DFT results

Sr2(S2O7)(SO4) in P1, No. 1 | HSE06 | calculated Eg (direct): 7.89 eV